r2SCAN meta-GGA gives Y3Co2Si7 (space group Cmmm, no. 65) a net moment of 0.0 μB/atom.
r2SCAN meta-GGA gives Hf3Cu4Si4 (space group Immm, no. 71) a shear modulus of 94 GPa and a Young's modulus of 236 GPa.
r2SCAN meta-GGA predicts that FePd4 (space group I4/m, no. 87) has a bulk modulus of 184 GPa.
r2SCAN+U gives a neutral O vacancy in NiTiTeO6 (space group P-31c, no. 163) a change of the net moment by a vacancy of 0.00 μB.